First-principles data

Compound; Symmetry; Theory; Magnetic moment per atom [Bohr magnetons per atom]
(S2)(AsCl3); P-1; rev-vdW-DF2; 0.0
Ca2MgAs2; Cmc2_1; HSE06 hybrid DFT; 0.0
Cs2PbCdBr3Cl3; R3; r²SCAN+rVV10; 0.0
MgIn2Te4; R-3m; HSE06+D3; 0.0